Simulation summary

GaAl₅As₃Sb₃ [Pm], neutral arsenic-on-aluminum antisite (site 3 of 5), 48-atom supercell, elemental reference states / DFT (PBEsol) / formation energy: 1.81 eV